compound; space group; theory; volume [Å³ per atom]
La5Si2C2; Pbam; r2SCAN; 25.4
Ir3PtAl4; P4/mmm; r2SCAN; 13.7